Computed values

Task: estimate the HSE06 result for Sc4SnAsTe2 in P2/m (remark: without LO-TO splitting).
Answer: ω_max(Γ) 248 cm^-1

Task: estimate the PBEsol result for CuHSe in Ama2 (remark: without LO-TO splitting).
Answer: ω_max(Γ) 2116 cm^-1

Task: estimate the SevenNet-l3i5 (machine-learned potential) result for SnNi4Nd in Cmmm, orthorhombic (remark: without LO-TO splitting).
Answer: ω_max(Γ) 280 cm^-1

Q: What does PET-MAD-S 1.6+D3(BJ) (machine-learned potential) give for InB3N4 in Imm2, orthorhombic (remark: without LO-TO splitting)?
A: The ω_max(Γ) is 1660 cm^-1.